Calculations on a Zn-site vacancy paired with a Sn-on-Zn substitution in ZnO (charge +1, spin 1/2, about C1 symmetry, nucleus: Zn with 4 O at 1.97 to 1.98 Å, 3.55 Å from the atom with the most spin) with DD-PBE0 on HSE06 geometries (remark: the isotropic part lacks core polarization) yield an isotropic hyperfine coupling constant of ⁶⁷Zn of -2.00 MHz and a b(⁶⁷Zn) (hyperfine convention A∥ = a + 2b) of -0.12 MHz.